Simulation summary

When intermetallic Li4Ca3Sn4 (Immm, no. 71) is calculated with a learned potential, which relaxed it where DFT didn't, the volume V from ML-potential-only geometry optimization is 23.94 Å³ per atom, the energy of formation from structural optimisation using only a machine-learning force field is -0.524 eV per atom and the energy above the convex hull after relaxation with a machine-learned potential alone is 60 meV per atom.